DFT results

| crystal | symmetry | case | theory | remark | result |
|---|---|---|---|---|---|
| arsenic triselenide | #12 | Ga<sub>As</sub> center, 4i Wyckoff site, 6 Se neighbours, mean distance 2.68 Å, most favourable growth conditions, Δμ_Ga = -1.43 eV and Δμ_As = 0 eV relative to the elemental phases | r2SCAN+rVV10 with HSE06 band edges | a lower state may be missing; not checked against measurements | energy of formation for net charge -2 with the electron chemical potential at the VBM 2.22 eV |
| zinc-blende GeSi | - | N<sub>i</sub> center, growth conditions chosen to minimise the dopant's formation energy, N chemical potential -2.23 eV referenced to the element | r2SCAN with HSE06 band edges | a lower state may be missing; not checked against measurements | energy of formation for net charge +1 with the electron chemical potential at the VBM 3.64 eV; energy of formation for net charge 0 with the electron chemical potential at the VBM 3.96 eV; energy of formation for net charge -1 with the electron chemical potential at the VBM 4.60 eV; formation energy (E<sub>F</sub> = E<sub>g</sub>/2) 3.96 eV |
| HZO | #65 | H<sub>O</sub> center, site 4g, first coordination shell of 1 Hf and 2 Zr, d<sub>avg</sub> = 2.10 Å, growth conditions minimizing the formation energy, μ_H = -0.71 eV and μ_O = -5.38 eV with the elemental references set to zero | r2SCAN with HSE06 band edges + a polaron self-interaction correction | the host itself is unstable; the chemical potentials are unsure; not checked against measurements | energy of formation for net charge 0 with the electron chemical potential at the VBM 1.33 eV |
| alpha-silicon nitride | - | Zn<sub>Si</sub> center, 6c Wyckoff site, 4-fold coordinated by nitrogen at 1.73 Å on average, optimal growth conditions for incorporation, zinc and silicon chemical potentials of -0.2 and -1.6 eV relative to the pure elements | r2SCAN with HSE06 band edges + a polaron self-interaction correction | not checked against measurements | energy of formation for net charge -1 with the electron chemical potential at the VBM 6.08 eV |
| 3R-molybdenum disulfide | #160 | Co<sub>Mo</sub> center, at the chemical-potential limit giving the lowest formation energy, Δμ(Co) = -0.9 eV, Δμ(Mo) = -2.31 eV (elemental references) | r2SCAN+rVV10 with HSE06 band edges | an unsure finite-size correction; not checked against measurements | energy of formation for net charge -3 with the electron chemical potential at the VBM 6.41 eV |
| baddeleyite (zirconia) | - | Gd<sub>Zr</sub> center, at the chemical-potential limit giving the lowest formation energy, Δμ(Gd) = -7.91 eV, Δμ(Zr) = -9.04 eV (elemental references) | r2SCAN with HSE06 band edges | the guest's 4f shell is frozen; not checked against measurements | energy of formation for net charge -1 with the electron chemical potential at the VBM 2.79 eV; formation energy (E<sub>F</sub> = E<sub>g</sub>/2) 0.19 eV |
| 3C-silicon carbide | - | Ta<sub>Si</sub> center, at the chemical-potential limit giving the lowest formation energy, Δμ(Ta) = -1.35 eV, Δμ(Si) = -0.59 eV (elemental references) | r2SCAN with HSE06 band edges + a hydrogenic model with r2SCAN's band mass | not checked against measurements | energy of formation for net charge 0 with the electron chemical potential at the VBM 3.72 eV |
| wurtzite zinc oxide | - | F<sub>i</sub> center, growth conditions chosen to minimise the dopant's formation energy, F chemical potential -2.81 eV referenced to the element | r2SCAN with HSE06 band edges | a lower state may be missing; not checked against measurements | energy of formation for net charge +1 with the electron chemical potential at the VBM 3.34 eV; energy of formation for net charge -1 with the electron chemical potential at the VBM 3.90 eV; formation energy (E<sub>F</sub> = E<sub>g</sub>/2) 2.63 eV |
| cubic diamond (carbon) | - | Au<sub>C</sub> center, at the chemical-potential limit giving the lowest formation energy, Δμ(Au) = 0 eV, Δμ(C) = 0.12 eV (elemental references) | r2SCAN with HSE06 band edges | not converged with the cell's size; an unsure finite-size correction; not checked against measurements | energy of formation for net charge +3 with the electron chemical potential at the VBM 13.33 eV; energy of formation for net charge +2 with the electron chemical potential at the VBM 12.90 eV; energy of formation for net charge -3 with the electron chemical potential at the VBM 30.02 eV |
| In<sub>4</sub>AsP<sub>3</sub> | #215 | Al<sub>i</sub> center, ordered alloy, at the chemical-potential limit that minimizes the defect formation energy, μ_Al = -0.76 eV referenced to the element | r2SCAN+rVV10 with HSE06 band edges | a lower state may be missing; an unsure finite-size correction; not checked against measurements | energy of formation for net charge +3 with the electron chemical potential at the VBM 0.64 eV; formation energy (E<sub>F</sub> = E<sub>g</sub>/2) 2.35 eV |
| tetragonal rutile tin dioxide | - | Gd<sub>Sn</sub> center, at the chemical-potential limit giving the lowest formation energy, Δμ(Gd) = -8.25 eV, Δμ(Sn) = -3.41 eV (elemental references) | r2SCAN with HSE06 band edges | the guest's 4f shell is frozen; not checked against measurements | energy of formation for net charge +1 with the electron chemical potential at the VBM 3.46 eV; energy of formation for net charge -1 with the electron chemical potential at the VBM 4.18 eV; formation energy (E<sub>F</sub> = E<sub>g</sub>/2) 2.75 eV |
| ceria (CeO<sub>2</sub>) | - | Ru<sub>i</sub> center, growth conditions chosen to minimise the dopant's formation energy, Ru chemical potential 0 eV referenced to the element | r2SCAN with HSE06 band edges | a lower state may be missing; an unsure finite-size correction; not checked against measurements | energy of formation for net charge +4 with the electron chemical potential at the VBM -6.38 eV |
| disilicon dinitride oxide | #36 | Pd<sub>i</sub> center, growth conditions chosen to minimise the dopant's formation energy, Pd chemical potential -0.25 eV referenced to the element | r2SCAN with HSE06 band edges | a lower state may be missing; not checked against measurements | energy of formation for net charge +1 with the electron chemical potential at the VBM 0.66 eV; energy of formation for net charge 0 with the electron chemical potential at the VBM 3.20 eV; energy of formation for net charge -1 with the electron chemical potential at the VBM 8.70 eV; energy of formation for net charge -2 with the electron chemical potential at the VBM 13.74 eV; formation energy (E<sub>F</sub> = E<sub>g</sub>/2) 3.20 eV |
| hexagonal lanthanum oxide | #164 | Mo<sub>La</sub> center, at the chemical-potential limit giving the lowest formation energy, Δμ(Mo) = 0 eV, Δμ(La) = -3.86 eV (elemental references) | r2SCAN with HSE06 band edges | not checked against measurements | energy of formation for net charge +3 with the electron chemical potential at the VBM -6.85 eV; energy of formation for net charge +2 with the electron chemical potential at the VBM -4.30 eV; energy of formation for net charge +1 with the electron chemical potential at the VBM -1.14 eV; energy of formation for net charge 0 with the electron chemical potential at the VBM 2.89 eV; energy of formation for net charge -1 with the electron chemical potential at the VBM 6.43 eV; energy of formation for net charge -2 with the electron chemical potential at the VBM 10.62 eV |
| CuAu-I AlGaAs<sub>2</sub> | - | S<sub>As</sub> center, ordered alloy, under the most favorable growth conditions for the defect, Δμ_S = -1.84 eV and Δμ_As = -0.9 eV relative to the elemental phases | r2SCAN with HSE06 band edges | not checked against measurements | energy of formation for net charge +1 with the electron chemical potential at the VBM -0.33 eV; energy of formation for net charge -1 with the electron chemical potential at the VBM 3.48 eV; formation energy (E<sub>F</sub> = E<sub>g</sub>/2) 0.59 eV |
| calcium fluoride | #225 | Hf<sub>Ca</sub> center, at the chemical-potential limit giving the lowest formation energy, Δμ(Hf) = 0 eV, Δμ(Ca) = -2.35 eV (elemental references) | r2SCAN with HSE06 band edges | an unsure finite-size correction; not checked against measurements | energy of formation for net charge -3 with the electron chemical potential at the VBM 30.11 eV |
| hafnium oxide | #137 | N<sub>O</sub> center, atoms exchanged with reservoirs of the pure elements | DFT-HSE06 | an unsure finite-size correction; not checked against measurements | energy of formation for net charge +5 with the electron chemical potential at the VBM -5.32 eV |
| PZT 50/50 | #160 | W<sub>i</sub> center, atoms exchanged with reservoirs of the pure elements | DFT-HSE06 | a lower state may be missing; a hybrid suits this metal reservoir poorly; not checked against measurements | energy of formation for net charge +4 with the electron chemical potential at the VBM -5.43 eV; energy of formation for net charge +3 with the electron chemical potential at the VBM -3.00 eV; energy of formation for net charge +2 with the electron chemical potential at the VBM -0.43 eV; energy of formation for net charge +1 with the electron chemical potential at the VBM 2.33 eV; energy of formation for net charge 0 with the electron chemical potential at the VBM 5.54 eV; energy of formation for net charge -2 with the electron chemical potential at the VBM 12.07 eV |
| tetragonal BaTiO3 | P4mm | In on Ti's site, in the growth that favours it most, with chemical potentials relative to the elements of -2.98 eV for In and -8.88 eV for Ti | r2SCAN with HSE06 band edges | the perfect host is probably unstable at 0 K; not checked against measurements | energy of formation for net charge -1 with the electron chemical potential at the VBM 1.33 eV; formation energy (E<sub>F</sub> = E<sub>g</sub>/2) -0.32 eV |
| B-tantalum pentoxide | #15 | In<sub>Ta</sub> center, at the chemical-potential limit giving the lowest formation energy, Δμ(In) = -3.33 eV, Δμ(Ta) = -8.07 eV (elemental references) | r2SCAN with HSE06 band edges | not checked against measurements | energy of formation for net charge 0 with the electron chemical potential at the VBM 4.43 eV; energy of formation for net charge -2 with the electron chemical potential at the VBM 6.29 eV; formation energy (E<sub>F</sub> = E<sub>g</sub>/2) 1.55 eV |
| rutile MgF2 | P42/mnm | interstitial As, with the pure elements as reservoirs | DFT-HSE06 | a lower state may be missing; an unsure finite-size correction; not checked against measurements | energy of formation for net charge +5 with the electron chemical potential at the VBM -8.43 eV |
| cubic yttrium oxide | #206 | Se<sub>O</sub> center, atoms exchanged with reservoirs of the pure elements | DFT-HSE06 | an unsure finite-size correction; not checked against measurements | energy of formation for net charge +6 with the electron chemical potential at the VBM -2.68 eV |
| boron carbide | #8 | Cu<sub>i</sub> center, growth conditions chosen to minimise the dopant's formation energy, Cu chemical potential 0 eV referenced to the element | r2SCAN with HSE06 band edges | a lower state may be missing; an unsure finite-size correction; not checked against measurements | energy of formation for net charge +3 with the electron chemical potential at the VBM 2.49 eV |
| 1T-hafnium disulfide | #164 | Ge<sub>S</sub> center, at the chemical-potential limit giving the lowest formation energy, Δμ(Ge) = 0 eV, Δμ(S) = -1.72 eV (elemental references) | r2SCAN+rVV10 with HSE06 band edges | not converged with the cell's size; not checked against measurements | energy of formation for net charge +4 with the electron chemical potential at the VBM -1.69 eV; energy of formation for net charge +3 with the electron chemical potential at the VBM -0.15 eV |
| rhombohedral Bi2Te3 | R-3m | Cr on Bi's site, in the growth that favours it most, with chemical potentials relative to the elements of -0.48 eV for Cr and -0.01 eV for Bi | r2SCAN+rVV10 with HSE06 band edges | not checked against measurements | energy of formation for net charge 0 with the electron chemical potential at the VBM 0.49 eV; energy of formation for net charge -1 with the electron chemical potential at the VBM 1.30 eV; formation energy (E<sub>F</sub> = E<sub>g</sub>/2) 0.49 eV |
| romarchite (tin monoxide) | - | La<sub>Sn</sub> center, at the chemical-potential limit giving the lowest formation energy, Δμ(La) = -5.58 eV, Δμ(Sn) = 0 eV (elemental references) | r2SCAN+rVV10 with HSE06 band edges | an unsure finite-size correction; not checked against measurements | energy of formation for net charge +1 with the electron chemical potential at the VBM 1.57 eV; formation energy (E<sub>F</sub> = E<sub>g</sub>/2) 1.71 eV |
| magnesium aluminate spinel | - | B<sub>Al</sub> center, at the chemical-potential limit giving the lowest formation energy, Δμ(B) = -5.1 eV, Δμ(Al) = -6.71 eV (elemental references) | r2SCAN with HSE06 band edges | an unsure finite-size correction; not checked against measurements | energy of formation for net charge +3 with the electron chemical potential at the VBM 0.60 eV |
| anosovite-type tantalum(V) nitride | - | O<sub>N</sub> center, 8f Wyckoff site, 3 Ta neighbours at a mean 2.01 Å, Δμ_O = -3.82 eV, Δμ_N = -1.02 eV | r2SCAN with HSE06 band edges | not checked against measurements | energy of formation for net charge +1 with the electron chemical potential at the VBM -1.84 eV; formation energy (E<sub>F</sub> = E<sub>g</sub>/2) -0.71 eV |
| Al<sub>7</sub>GaN<sub>8</sub> | #8 | Ni<sub>Al</sub> center, ordered alloy structure, 2a position with 4 bonds to N averaging 1.90 Å in the host, growth conditions minimizing the defect formation energy, μ − μ(element) = -0.66 eV for Ni and -2.23 eV for Al | r2SCAN with HSE06 band edges | an unsure finite-size correction; not checked against measurements | energy of formation for net charge -3 with the electron chemical potential at the VBM 16.56 eV |
| YAG (YAG) | - | P<sub>O</sub> center, atoms exchanged with reservoirs of the pure elements | DFT-HSE06 | an unsure finite-size correction; not checked against measurements | energy of formation for net charge +5 with the electron chemical potential at the VBM -5.89 eV |
| AlIn<sub>3</sub>As<sub>4</sub> | #215 | Ta<sub>Al</sub> center, ordered alloy, under the most favorable growth conditions for the defect, Δμ_Ta = -0.6 eV and Δμ_Al = -0.49 eV relative to the elemental phases | r2SCAN+rVV10 with HSE06 band edges | not checked against measurements | energy of formation for net charge +2 with the electron chemical potential at the VBM 1.18 eV; energy of formation for net charge +1 with the electron chemical potential at the VBM 1.71 eV; energy of formation for net charge 0 with the electron chemical potential at the VBM 2.54 eV; energy of formation for net charge -1 with the electron chemical potential at the VBM 4.46 eV; formation energy (E<sub>F</sub> = E<sub>g</sub>/2) 2.22 eV |
| cubic zinc telluride | - | Ta<sub>Zn</sub> center, at the chemical-potential limit giving the lowest formation energy, Δμ(Ta) = -0.09 eV, Δμ(Zn) = -0.43 eV (elemental references) | r2SCAN+rVV10 with HSE06 band edges | the defect may not keep this charge in a larger cell; not checked against measurements | energy of formation for net charge +3 with the electron chemical potential at the VBM 1.26 eV |